At the r²SCAN level, Mg2GeSiO6 (space group P21/c) shows an average electron effective mass of 0.48 m_0.

According to GGA-PBEsol, a Ru$_\text{Co}$ center in Nb$_{2}$CoNi$_{3}$ (space group P6$_{3}$/mmc) (site fraction 1/6) has an average DOS within approximately ±0.4 eV of the Fermi level of 1.372 states/eV per atom, a spin polarization near the Fermi level of -0.39 % and a maximum spin magnetic moment on a single atom of 0.602 μ_B.

At the LDA level, a F$_\text{O}$ center (4-fold site) in ScHf$_{2}$NbO$_{8}$ (space group C2) (site fraction 1/16) shows a M$_{tot}$ per cell of 1 μ_B and a maximum spin magnetic moment on a single atom of 0.603 μ_B.

At the GGA-PBEsol level, Ti2FePdSb2 (space group I-42d) (remark: doubtful) shows a directionally averaged hole effective mass (harmonic mean) of 0.741 m_0.

According to r²SCAN, the (11-20) surface of Ti2CSb (space group R-3m) (6.4 Å film) has a vacuum work function of 3.91 eV.

According to vdW-DF2, a (0 0 1)-oriented Na$_{2}$Li$_{2}$HfO$_{4}$ surface (space group C2/m) (thickness t = 6.1 Å) has a CBM depth below vacuum of 1.39 eV.

At the HSE level, a (11-20)-oriented ordered BeHg$_{0.5}$Zn$_{0.5}$Te$_{2}$ surface (space group P3m1) (thickness t = 6.3 Å) shows a CBM depth below vacuum of 3.48 eV.

According to GGA-PBEsol, TiNbCo$_{2}$Pt$_{2}$Al$_{2}$ (space group C222) has a formation energy per atom of -0.64 eV/atom.